DFT results

Compound; Space group; Functional; Remark; Net moment [μB per atom]
Ni4Mo11N16; P3m1; r²SCAN; the magnetic order is undecided; 0.08
PtBiS3; P-1, triclinic; r²SCAN+rVV10; -; 0.00
Ca4SiO2; Pnma; r²SCAN; the magnetic order is undecided; 0.10
GaBi3Te6; Cm, monoclinic; r²SCAN+rVV10; the magnetic order is undecided; 0.01